Relaxed structures from a DFT study of these cases:
- Mo(CO)6 adsorbed on a full inhibitor layer of butyltrihydroxysilane (bound by Si(nBu)(OH)3 → SiC4H11O3* + ½ H2; 5.2 per nm²) on bare Mo(110)
- the reaction [C4H12O3Si]* + Mo(CO)6 → [C4H12O3Si]Mo(CO)5* + CO at a full inhibitor layer of butyltrihydroxysilane (bound by Si(nBu)(OH)3 → SiC4H11O3* + ½ H2; 5.2 per nm²) on bare Mo(110)
- the reaction Mo(CO)6 → Mo(CO)5* + CO* at a full inhibitor layer of butyltrihydroxysilane (bound by Si(nBu)(OH)3 → SiC4H11O3* + ½ H2; 5.2 per nm²) on bare Mo(110)
- Mo(CO)6 adsorbed on a full inhibitor layer of butyltrihydroxysilane (bound by Si(nBu)(OH)3 → SiC4H11O3* + ½ H2; 5.2 per nm²), less one molecule per cell, on bare Mo(110)
- the reaction Mo(CO)6 → Mo(CO)5* + CO* at a full inhibitor layer of butyltrihydroxysilane (bound by Si(nBu)(OH)3 → SiC4H11O3* + ½ H2; 5.2 per nm²), less one molecule per cell, on bare Mo(110)
- the reaction [C4H12O3Si]* + Mo(CO)6 → [C4H12O3Si]Mo(CO)5* + CO at a full inhibitor layer of butyltrihydroxysilane (bound by Si(nBu)(OH)3 → SiC4H11O3* + ½ H2; 5.2 per nm²), less one molecule per cell, on bare Mo(110)

They can include metastable forms and reference structures, such as a clean host or a free molecule. Learned potentials proposed many of the starting structures, and made any amorphous part.

A slab (C34H77Mo89O27Si7), relaxed in r2SCAN+rVV10 with the first 44 atoms held:
234
Lattice="12.9631 0 0 -6.1003 11.8623 0 0 0 32.5" pbc="T T F"
Mo 6.482 0 6
Mo 9.15 0.539 6
Mo 11.819 1.078 6
Mo 1.525 1.618 6
Mo 4.194 2.157 6
Mo 6.863 2.696 6
Mo 9.532 3.235 6
Mo -0.762 3.774 6
Mo 1.906 4.314 6
Mo 4.575 4.853 6
Mo 7.244 5.392 6
Mo -3.05 5.931 6
Mo -0.381 6.47 6
Mo 2.288 7.01 6
Mo 4.957 7.549 6
Mo 7.625 8.088 6
Mo -2.669 8.627 6
Mo 0 9.166 6
Mo 2.669 9.706 6
Mo 5.338 10.245 6
Mo -4.957 10.784 6
Mo -2.288 11.323 6
Mo 0 0 8.223
Mo 2.669 0.539 8.223
Mo 5.338 1.078 8.223
Mo 8.007 1.618 8.223
Mo 10.676 2.157 8.223
Mo 0.381 2.696 8.223
Mo 3.05 3.235 8.223
Mo 5.719 3.774 8.223
Mo 8.388 4.314 8.223
Mo -1.906 4.853 8.223
Mo 0.763 5.392 8.223
Mo 3.431 5.931 8.223
Mo 6.1 6.47 8.223
Mo 8.769 7.01 8.223
Mo -1.525 7.549 8.223
Mo 1.144 8.088 8.223
Mo 3.813 8.627 8.223
Mo 6.482 9.166 8.223
Mo -3.813 9.706 8.223
Mo -1.144 10.245 8.223
Mo 1.525 10.784 8.223
Mo 4.194 11.323 8.223
Mo 9.146 0.548 10.449
Mo -0.768 3.761 10.449
Mo 1.916 4.309 10.439
Mo 9.913 5.927 10.447
Mo 2.278 7.016 10.447
Mo 4.961 7.551 10.434
Mo 7.625 8.084 10.441
Mo -2.679 8.634 10.435
Mo 5.341 10.254 10.438
Mo -2.291 11.322 10.449
Mo 6.481 0 10.47
Mo 11.807 1.073 10.456
Mo 1.522 1.611 10.457
Mo 4.202 2.157 10.461
Mo 6.868 2.7 10.454
Mo 9.532 3.233 10.477
Mo 4.59 4.853 10.459
Mo 7.244 5.391 10.459
Mo -0.394 6.466 10.463
Mo -0.006 9.158 10.453
Mo 2.676 9.708 10.462
Mo -4.961 10.788 10.458
Mo 0.845 5.302 12.542
Mo 5.368 1.083 12.61
Mo 10.678 2.181 12.636
Mo 0.403 2.647 12.599
Mo 3.071 3.196 12.582
Mo 8.397 4.329 12.607
Mo 3.467 5.934 12.591
Mo 6.104 6.502 12.622
Mo 8.795 7.047 12.615
Mo -1.498 7.525 12.586
Mo 3.737 8.651 12.557
Mo 6.416 9.175 12.587
Mo -3.844 9.707 12.6
Mo 1.495 10.798 12.599
Mo 6.824 11.856 12.605
Mo 2.656 0.515 12.661
Mo 8.009 1.643 12.688
Mo 5.714 3.809 12.706
Mo -1.883 4.866 12.665
Mo 1.155 8.058 12.672
Mo -1.177 10.219 12.654
Mo 4.169 11.339 12.669
H 2.515 8.342 13.957
O -0.203 7.406 14.318
O -1.138 10.262 14.73
O 4.101 11.129 14.734
O 2.555 0.438 14.775
O 8.07 1.771 14.809
O 3.129 3.103 14.842
O 5.486 3.949 14.843
O -1.673 5.142 14.803
O 0.962 5.175 14.817
O 3.602 5.897 14.789
O 6.107 6.591 14.832
O 6.042 9.146 14.831
O 5.599 0.98 14.886
O 8.624 4.353 14.862
O 8.599 7.116 14.876
O -4.021 9.766 14.902
O 1.394 10.864 14.857
H 6.39 1.571 15.011
O 10.63 2.561 14.966
H 4.138 3.259 14.984
H 11.113 3.432 15.022
H 0.861 4.224 15.03
H 9.289 5.051 15.028
H 7.621 6.847 15.002
O 6.678 11.64 14.974
O 0.724 2.448 15.099
H 2.753 5.534 15.11
H 5.871 8.179 15.05
H -3.492 10.588 15.079
H 2.268 11.203 15.143
H -5.382 11.298 15.112
H -0.006 1.823 15.254
Si -0.426 6.082 15.251
Si 5.112 5.431 15.395
Si 5.438 10.581 15.417
Si -0.122 11.292 15.407
Si 2.27 1.848 15.473
Si 9.046 2.843 15.465
H -1.631 8.868 15.522
Si -3.769 8.367 15.773
O -2.186 8.217 16.028
H 1.763 7.265 16.587
C -0.148 6.317 17.067
H 0.523 8.354 17.141
C 4.81 5.58 17.227
C 2.548 1.757 17.307
C 9 3.016 17.31
H 9.797 5.046 17.269
H 4.377 6.589 17.315
C 0.948 7.361 17.317
H 7.258 8.176 17.301
C 5.218 10.552 17.26
C -0.259 11.28 17.252
H 11.14 0.852 17.364
H 3.642 1.804 17.425
C 8.332 8.363 17.406
H 4.162 10.302 17.421
H 3.981 4.904 17.481
H 0.169 5.343 17.466
H -1.335 11.366 17.459
H 6.357 1.493 17.594
H 7.957 3.237 17.567
H -1.058 6.598 17.596
H 0.029 10.293 17.627
H 2.267 0.759 17.667
H 5.794 9.759 17.747
H 9.234 2.068 17.805
H 2.057 3.826 17.759
H 10.954 3.841 17.776
H -4.932 10.47 17.765
C 11.611 0.038 17.932
H 12.689 0.245 17.898
H 7.675 0.375 17.878
C 9.898 4.13 17.867
H 6.84 5.917 17.928
C 6.594 0.507 18.014
H 8.738 7.5 17.953
H -3.312 9.915 18.128
H 0.805 2.685 18.191
C 1.893 2.827 18.184
C -4.37 9.638 18.207
C 5.916 5.438 18.273
H 3.25 8.545 18.324
H 6.159 4.379 18.417
C 1.54 7.283 18.719
H 2.118 6.356 18.802
H 1.879 9.408 19.017
C 2.437 8.466 19.05
C 9.564 4.457 19.318
O -1.36 8.901 19.299
C 11.132 0.092 19.378
H 8.522 4.784 19.357
H -2.567 6.461 19.37
H 5.24 7.112 19.423
H 3.939 11.854 19.392
C 6.268 0.505 19.504
H 11.248 2.251 19.513
H 0.732 7.199 19.454
H 5.188 0.66 19.628
C 2.42 2.798 19.617
H 3.498 3.007 19.6
C 5.489 6.059 19.604
C -4.73 9.507 19.68
H 7.177 9.226 19.777
H 6.842 2.555 19.911
H 9.609 3.543 19.919
H -1.454 5.215 19.929
C -2.504 5.524 19.932
H 4.554 5.584 19.927
H 5.418 11.083 19.92
H 0.378 11.369 19.906
H 2.322 1.778 20.006
H 2.888 8.378 20.041
C 11.553 1.372 20.085
H -4.159 8.672 20.105
H -5.049 11.609 20.065
H -0.324 1.42 20.193
H 8.116 1.38 20.226
H 1.847 4.805 20.217
C 7.038 1.551 20.295
H 7.451 6.477 20.433
C -1.15 9.011 20.417
H -3.4 11.074 20.354
C 1.716 3.774 20.548
C -4.449 10.784 20.454
H 0.641 3.579 20.582
C 6.525 5.969 20.715
H 6.773 4.931 20.949
H -2.79 5.734 20.966
H 11.118 1.451 21.083
H 6.766 1.541 21.353
H -4.673 10.684 21.518
H 2.097 3.702 21.568
H 6.161 6.438 21.632
O 2.124 10.326 22.01
C 1.08 9.884 22.149
O 0.293 6.143 22.388
C -0.103 7.214 22.405
Mo -0.817 9.143 22.436
O 4.251 0.305 22.486
C -1.495 11.081 22.465
C -2.724 8.446 22.745
O -3.786 8.057 22.91
C -0.524 9.211 24.47
O -0.37 9.24 25.601

A slab (C34H77Mo89O27Si7), relaxed in r2SCAN+rVV10 with the first 44 atoms held:
234
Lattice="12.9631 0 0 -6.1003 11.8623 0 0 0 32.5" pbc="T T F"
Mo 6.482 0 6
Mo 9.15 0.539 6
Mo 11.819 1.078 6
Mo 1.525 1.618 6
Mo 4.194 2.157 6
Mo 6.863 2.696 6
Mo 9.532 3.235 6
Mo -0.762 3.774 6
Mo 1.906 4.314 6
Mo 4.575 4.853 6
Mo 7.244 5.392 6
Mo -3.05 5.931 6
Mo -0.381 6.47 6
Mo 2.288 7.01 6
Mo 4.957 7.549 6
Mo 7.625 8.088 6
Mo -2.669 8.627 6
Mo 0 9.166 6
Mo 2.669 9.706 6
Mo 5.338 10.245 6
Mo -4.957 10.784 6
Mo -2.288 11.323 6
Mo 0 0 8.223
Mo 2.669 0.539 8.223
Mo 5.338 1.078 8.223
Mo 8.007 1.618 8.223
Mo 10.676 2.157 8.223
Mo 0.381 2.696 8.223
Mo 3.05 3.235 8.223
Mo 5.719 3.774 8.223
Mo 8.388 4.314 8.223
Mo -1.906 4.853 8.223
Mo 0.763 5.392 8.223
Mo 3.431 5.931 8.223
Mo 6.1 6.47 8.223
Mo 8.769 7.01 8.223
Mo -1.525 7.549 8.223
Mo 1.144 8.088 8.223
Mo 3.813 8.627 8.223
Mo 6.482 9.166 8.223
Mo -3.813 9.706 8.223
Mo -1.144 10.245 8.223
Mo 1.525 10.784 8.223
Mo 4.194 11.323 8.223
Mo 9.145 0.551 10.448
Mo -0.768 3.763 10.445
Mo 1.914 4.304 10.446
Mo 7.249 5.396 10.448
Mo -3.047 5.932 10.447
Mo 4.958 7.546 10.44
Mo 7.633 8.091 10.444
Mo -2.678 8.637 10.436
Mo 5.338 10.249 10.442
Mo 11.814 1.076 10.451
Mo 1.525 1.618 10.459
Mo 4.2 2.156 10.452
Mo 6.864 2.702 10.454
Mo 9.535 3.239 10.473
Mo 4.578 4.845 10.458
Mo -0.391 6.467 10.463
Mo 2.283 7.02 10.461
Mo -0.004 9.157 10.457
Mo 2.677 9.704 10.472
Mo -4.962 10.784 10.454
Mo -2.295 11.314 10.45
Mo 0.38 11.86 10.47
Mo 0.838 5.298 12.546
Mo 6.42 9.187 12.542
Mo 2.668 0.515 12.58
Mo 5.38 1.078 12.612
Mo 10.682 2.204 12.638
Mo 0.397 2.631 12.605
Mo 5.709 3.801 12.629
Mo 8.396 4.335 12.601
Mo 3.462 5.914 12.586
Mo 6.105 6.473 12.603
Mo 8.799 7.057 12.614
Mo -1.493 7.531 12.591
Mo 3.77 8.639 12.619
Mo 1.498 10.796 12.602
Mo 4.15 11.384 12.638
Mo 6.819 11.838 12.616
Mo 8.008 1.659 12.676
Mo 3.076 3.191 12.657
Mo -1.882 4.872 12.665
Mo 1.164 8.057 12.673
Mo -3.867 9.711 12.674
Mo -1.194 10.222 12.659
H 2.501 8.355 13.967
O -0.203 7.424 14.324
O 5.451 9.01 14.602
O -1.124 10.287 14.721
O 4.039 11.294 14.724
O 2.621 0.46 14.796
O 8.076 1.791 14.809
O 3.071 3.055 14.819
O -1.672 5.152 14.794
O 0.954 5.187 14.845
O 3.544 5.893 14.806
O 6.066 6.566 14.848
O -4.197 9.792 14.844
O 5.649 0.992 14.883
O 8.577 4.359 14.853
O 8.603 7.075 14.863
H 5.645 8.076 14.948
O 1.416 10.871 14.854
H 6.481 1.543 14.989
O 0.617 2.366 15.005
O 10.628 2.605 14.97
H 4.632 3.377 15.029
H 11.093 3.491 15.017
O 5.458 3.953 14.954
H 0.845 4.236 15.032
H 7.638 6.822 14.992
H -5.48 10.715 15.041
O 6.677 11.326 15.016
H 9.146 5.125 15.058
H 2.687 5.516 15.097
H 2.302 11.229 15.102
H -3.63 11.386 15.088
H -0.133 1.799 15.246
Si -0.441 6.104 15.253
Si 5.027 5.485 15.446
Si 5.264 10.499 15.366
Si -0.097 11.299 15.403
Si 2.183 1.9 15.468
Si 9.044 2.87 15.469
H -1.724 8.968 15.517
Si -3.865 8.446 15.699
O -2.282 8.302 15.997
H 1.787 7.125 16.763
C -0.231 6.341 17.075
H 7.138 8.085 17.172
H 0.601 8.318 17.219
C 4.98 10.26 17.181
C -0.237 11.292 17.249
C 2.245 1.719 17.311
C 8.998 3.056 17.315
H 9.738 5.106 17.265
C 4.774 5.59 17.28
C 8.199 8.321 17.319
H 3.946 9.893 17.252
C 0.922 7.291 17.42
H 10.696 0.509 17.478
H 6.357 1.518 17.546
H 3.866 5.016 17.507
H -0.023 5.346 17.494
H 4.508 6.639 17.482
H -1.152 6.695 17.539
H -1.316 11.357 17.455
H 1.904 0.706 17.565
H 3.303 1.751 17.607
H 7.951 3.249 17.574
H 5.607 9.476 17.616
H 0.071 10.316 17.635
H 9.256 2.115 17.81
H 0.389 2.716 17.812
H 10.931 3.935 17.765
H 8.626 7.433 17.807
H 7.678 0.418 17.879
H 1.794 3.758 17.899
C 9.87 4.195 17.865
H 6.85 5.636 17.877
H -5.189 10.367 17.857
C 6.594 0.544 17.995
C 5.111 11.552 17.996
H 6.165 11.853 18.046
C 1.443 2.741 18.121
H 6.07 4.081 18.1
C 5.916 5.163 18.201
C -4.598 9.527 18.241
H -3.555 9.863 18.228
H 3.234 8.246 18.7
C 1.369 7.152 18.871
H 1.836 6.168 19
H 1.875 9.228 19.235
C 9.556 4.526 19.323
H -2.77 6.599 19.292
C 2.333 8.238 19.319
O -1.457 8.991 19.289
H 3.477 11.22 19.349
H 8.488 4.758 19.4
C 4.553 11.424 19.409
C 6.243 0.579 19.478
H 0.485 7.145 19.518
H 5.166 0.766 19.581
C 1.523 2.492 19.622
H 3.558 4.941 19.745
C 5.661 5.5 19.671
H 6.925 8.868 19.698
C 7.959 9.236 19.681
H 1.203 1.463 19.82
H 10.511 1.693 19.753
H -1.522 5.483 19.835
H 5.48 6.578 19.758
H 2.569 2.545 19.941
H 6.891 2.615 19.86
H 9.712 3.637 19.943
C -2.594 5.69 19.874
H 4.995 10.546 19.895
H 0.315 11.444 19.899
H -0.373 3.401 20.144
H 8.575 8.41 20.058
H 8.104 1.393 20.233
H 4.669 3.651 20.208
C 10.901 0.802 20.252
C 7.034 1.611 20.269
H 1.004 4.493 20.281
C 4.492 4.729 20.269
H 6.563 5.293 20.256
H -5.538 11.248 20.258
H 11.97 0.967 20.411
C 0.68 3.462 20.435
H 2.651 8.103 20.357
C -1.219 9.099 20.401
C -4.87 10.449 20.586
H -3.851 10.847 20.558
H -2.86 5.9 20.913
H 10.426 0.731 21.232
H 6.733 1.634 21.318
H 4.34 4.981 21.321
H 0.743 3.254 21.504
H -5.116 10.219 21.625
O 2.052 10.539 21.98
C 1.017 10.073 22.114
O 4.049 0.361 22.363
O 0.452 6.339 22.397
C -0.022 7.378 22.403
Mo -0.849 9.261 22.415
C -1.635 11.16 22.391
C -2.708 8.46 22.761
O -3.738 8.008 22.959
C -0.551 9.391 24.444
O -0.388 9.461 25.571

A slab (C28H77Mo88O21Si7), relaxed in r2SCAN+rVV10 with the first 44 atoms held:
221
Lattice="12.9631 0 0 -6.1003 11.8623 0 0 0 30" pbc="T T F"
Mo 6.482 0 6
Mo 9.15 0.539 6
Mo 11.819 1.078 6
Mo 1.525 1.618 6
Mo 4.194 2.157 6
Mo 6.863 2.696 6
Mo 9.532 3.235 6
Mo -0.762 3.774 6
Mo 1.906 4.314 6
Mo 4.575 4.853 6
Mo 7.244 5.392 6
Mo -3.05 5.931 6
Mo -0.381 6.47 6
Mo 2.288 7.01 6
Mo 4.957 7.549 6
Mo 7.625 8.088 6
Mo -2.669 8.627 6
Mo 0 9.166 6
Mo 2.669 9.706 6
Mo 5.338 10.245 6
Mo -4.957 10.784 6
Mo -2.288 11.323 6
Mo 0 0 8.223
Mo 2.669 0.539 8.223
Mo 5.338 1.078 8.223
Mo 8.007 1.618 8.223
Mo 10.676 2.157 8.223
Mo 0.381 2.696 8.223
Mo 3.05 3.235 8.223
Mo 5.719 3.774 8.223
Mo 8.388 4.314 8.223
Mo -1.906 4.853 8.223
Mo 0.763 5.392 8.223
Mo 3.431 5.931 8.223
Mo 6.1 6.47 8.223
Mo 8.769 7.01 8.223
Mo -1.525 7.549 8.223
Mo 1.144 8.088 8.223
Mo 3.813 8.627 8.223
Mo 6.482 9.166 8.223
Mo -3.813 9.706 8.223
Mo -1.144 10.245 8.223
Mo 1.525 10.784 8.223
Mo 4.194 11.323 8.223
Mo 9.145 0.551 10.449
Mo -0.768 3.763 10.446
Mo 1.914 4.304 10.446
Mo 7.249 5.396 10.449
Mo -3.047 5.932 10.447
Mo 4.958 7.547 10.439
Mo 7.633 8.09 10.444
Mo -2.679 8.637 10.435
Mo 5.338 10.249 10.441
Mo 11.813 1.076 10.451
Mo 1.525 1.618 10.459
Mo 4.2 2.156 10.454
Mo 6.864 2.702 10.455
Mo 9.535 3.238 10.474
Mo 4.579 4.845 10.458
Mo -0.392 6.466 10.463
Mo 2.282 7.019 10.461
Mo -0.004 9.156 10.456
Mo 2.677 9.704 10.471
Mo -4.962 10.784 10.454
Mo -2.295 11.315 10.45
Mo 0.38 11.86 10.472
Mo 0.838 5.296 12.549
Mo 6.419 9.186 12.543
Mo 2.669 0.516 12.581
Mo 5.381 1.076 12.616
Mo 10.684 2.201 12.639
Mo 0.397 2.632 12.604
Mo 5.713 3.799 12.63
Mo 8.399 4.333 12.602
Mo 3.463 5.912 12.587
Mo 6.106 6.474 12.604
Mo 8.8 7.056 12.615
Mo -1.494 7.528 12.589
Mo 3.769 8.64 12.616
Mo 1.498 10.793 12.603
Mo 4.149 11.381 12.639
Mo 6.819 11.838 12.614
Mo 8.008 1.657 12.677
Mo 3.078 3.191 12.655
Mo -1.88 4.87 12.667
Mo 1.164 8.056 12.672
Mo -3.867 9.711 12.671
Mo -1.193 10.22 12.654
H 2.503 8.346 13.966
O -0.205 7.412 14.316
O 5.475 9.02 14.616
O -1.125 10.279 14.714
O 4.039 11.29 14.728
O 2.63 0.459 14.799
O 8.076 1.784 14.807
O 3.077 3.058 14.815
O -1.667 5.143 14.801
O 3.55 5.897 14.807
O 6.074 6.567 14.84
O -4.207 9.798 14.849
O 5.653 0.981 14.903
O 8.585 4.353 14.859
O 0.961 5.181 14.86
O 8.609 7.082 14.862
O 1.414 10.859 14.864
H 6.491 1.526 14.999
O 0.624 2.363 15.009
O 10.631 2.593 14.97
H 4.635 3.382 15.03
H 11.099 3.478 15.018
O 5.462 3.956 14.959
H 0.848 4.229 15.038
H 7.645 6.822 14.991
H 5.662 8.086 14.958
H -5.474 10.731 15.026
O 6.684 11.346 14.994
H 9.172 5.109 15.055
H 2.692 5.522 15.102
H 2.302 11.216 15.108
H -3.628 11.385 15.089
H -0.12 1.783 15.24
Si -0.435 6.096 15.256
Si 5.034 5.491 15.443
Si 5.278 10.514 15.365
Si -0.101 11.283 15.412
Si 2.192 1.902 15.464
Si 9.047 2.859 15.468
H -1.733 8.993 15.508
Si -3.869 8.454 15.703
O -2.287 8.331 16.003
H 0.786 8.284 16.78
C -0.25 6.409 17.071
H 1.859 6.935 17.051
H 9.765 5.08 17.236
H 7.124 8.134 17.165
C 5.036 10.314 17.19
C 2.271 1.744 17.309
C 9.004 3.039 17.315
C 4.8 5.621 17.277
C 8.197 8.3 17.324
H 3.997 9.977 17.304
C -0.261 11.243 17.258
H 10.872 0.594 17.428
C 0.904 7.37 17.376
H 3.879 5.078 17.527
H 4.567 6.681 17.465
H -1.18 6.817 17.466
H -1.332 11.393 17.455
H 1.924 0.739 17.588
H 6.443 1.424 17.607
H 3.333 1.772 17.588
H 7.96 3.237 17.579
H -0.077 5.449 17.577
H 5.655 9.523 17.621
H -0.035 10.236 17.626
H 9.261 2.097 17.809
H 0.43 2.758 17.825
H 1.837 3.801 17.845
H 10.942 3.906 17.764
H 6.888 5.599 17.831
H 8.568 7.363 17.763
H 7.721 0.258 17.867
C 9.883 4.179 17.853
H -4.963 10.37 17.909
C 6.647 0.429 18.022
C 5.234 11.62 17.969
H 6.305 11.858 18.021
C 1.491 2.792 18.106
H 6.049 4.087 18.122
C 5.942 5.177 18.189
C -4.534 9.442 18.31
H -3.457 9.627 18.409
H 2.044 9.605 18.575
C 0.993 7.733 18.854
H 3.103 8.237 18.907
H -2.763 6.62 19.223
H 0.039 8.178 19.164
C 2.138 8.686 19.161
C 9.563 4.546 19.3
H 3.574 11.427 19.313
H 8.496 4.78 19.366
H 1.102 6.817 19.447
C 4.659 11.566 19.381
C 6.349 0.445 19.517
C 1.611 2.588 19.611
C 5.732 5.576 19.649
H 6.766 8.97 19.585
H 5.272 0.6 19.658
H 10.764 1.85 19.651
H 5.629 6.667 19.705
C 7.838 9.173 19.69
H 3.593 5.183 19.773
H -1.516 5.519 19.787
C -2.588 5.723 19.824
H 1.291 1.568 19.85
H 6.911 2.51 19.873
H 2.666 2.645 19.897
H 9.715 3.673 19.944
H 5.043 10.677 19.895
H 0.469 11.317 19.934
H -0.262 3.535 20.145
H 8.28 8.253 20.09
C 11.076 0.952 20.189
H 8.208 1.358 20.167
H 4.616 3.821 20.242
H 1.132 4.612 20.222
H 6.625 5.323 20.23
H 2.168 8.967 20.216
C 7.131 1.514 20.268
C 4.519 4.91 20.285
H -5.369 11.239 20.276
H 12.149 1.041 20.371
C 0.796 3.59 20.414
C -4.909 10.325 20.658
H -3.843 10.526 20.798
H -2.849 5.958 20.858
H 10.574 0.951 21.159
H 6.892 1.518 21.333
H 4.41 5.192 21.333
H 0.876 3.411 21.488
H 7.62 10.122 21.639
